crystal & symmetry & system & method & density of electronic states g(E) within roughly 0.4 eV on either side of the Fermi level [states/eV per atom] \\
\hline
CoPt4Ni3Si8 & Pm & Zn substituting for Pt (site 1 of 4), 1 in 8 & rev-vdW-DF2 & 0.289 \\
YPd$_{2}$Si$_{2}$ & I4/mmm & platinum substituting for palladium, 25% Pt-doped & hybrid DFT (HSE06) & 0.391 \\
Ru$_{5}$Rh$_{4}$Pt & Pm & - & DFT-PBEsol & 1.156 \\
Pd$_{8}$CdAu$_{7}$Bi$_{2}$ & Cm & - & HISS & 0.276 \\